- MnRu4Si3 (I4/mmm), on the lattice of MnRu4Ge3: PBEsol mean NN distance 2.548 Å, Si-site bond distance averaged over the first neighbor shell 2.712 Å
- AgGaS2 (P3m1), on the lattice of AgAlS2: HSE06 mean NN distance 2.424 Å, mean distance d$_{avg}$ of the 6 nearest atoms from the Ga site 2.442 Å